| compound | system | method | remark | E_ads of the molecule (negative = bound) [eV] |
|---|---|---|---|---|
| amorphous Si3N4, surface groups: 4.3 NH2/nm² + 4.3 NH/nm² | tricarbonyl(trimethylenemethane)ruthenium adsorbed on a full inhibitor layer of dichlorodimethylsilane (bound by SiMe2Cl2 + H* → SiC2H6Cl* + HCl; 2.6 per nm²), less one molecule per cell,, in-plane cell area 1.16 nm² | ωB97M-V//r2SCAN+rVV10 | not checked against measurements; one patch of a glass that a learned potential made; the slab has a lower form | -0.65 |
| a-SiO2 (4.1 OH/nm²) | (cyclopentadienyl)tris(dimethylamido)hafnium adsorbed on a full inhibitor layer of trimethoxy(propyl)silane (bound by Si(nPr)(OMe)3 + H* → SiC5H13O2* + CH4O; 2.8 per nm²), less one molecule per cell,, in-plane cell area 1.45 nm² | optB88-vdW//r2SCAN+rVV10 | not checked against measurements; one patch of a glass that a learned potential made; the adsorbed precursor has a lower state, perhaps behind a barrier; the slab has a lower form | -1.28 |
| a-Al2O3 (7.2 OH/nm²) | bis(cyclopentadienyl)dihydridomolybdenum adsorbed on a full inhibitor layer of acetylacetone (enol) (bound by Hacac + OH* → C5H7O2* + H2O; 3.6 per nm²), in-plane cell area 1.11 nm² | rev-vdW-DF2//r2SCAN+rVV10 | not checked against measurements; one patch of a glass that a learned potential made; the slab has a lower form | -0.57 |
| clean tungsten (110) surface | bis(cyclopentadienyl)dihydridomolybdenum adsorbed on a full inhibitor layer of butanethiol (bound by BuSH → C4H9* + S* + ½ H2; 2.7 per nm²), less one molecule per cell,, in-plane cell area 1.48 nm² | optB88-vdW//r2SCAN+rVV10 | not checked against measurements | -2.54 |
| a-HfO2 (6.7 OH/nm²) | HfCl4 adsorbed on a full inhibitor layer of butylphosphonic acid (bound by BuPO3H2 + OH* → PC4H10O3* + H2O; 3.3 per nm²), in-plane cell area 1.19 nm² | r2SCAN+rVV10 | not checked against measurements; it binds more strongly between the inhibitors; one patch of a glass that a learned potential made | -1.30 |
| clean copper (111) surface | HfCl4 adsorbed on a full inhibitor layer of methanethiol (bound by MeSH → CH3S* + ½ H2; 6.1 per nm²), in-plane cell area 1.48 nm² | r2SCAN+rVV10 | not checked against measurements; the inhibitors move aside, over an unknown barrier | -1.03 |
| clean ruthenium (0001) surface | HfCl4 adsorbed on a full inhibitor layer of diethyl disulfide (bound by Et2S2 → 2 C2H5S*; 2.5 per nm²), less one molecule per cell,, in-plane cell area 1.57 nm² | rev-vdW-DF2//r2SCAN+rVV10 | not checked against measurements | -2.64 |
| pristine TiN(100) | Hf(NO3)4 adsorbed, in-plane cell area 1.16 nm² | RPBE//r2SCAN+rVV10 | not checked against measurements; a lower, reacted state exists; the adsorbed molecule has a nearly broken bond | -1.58 |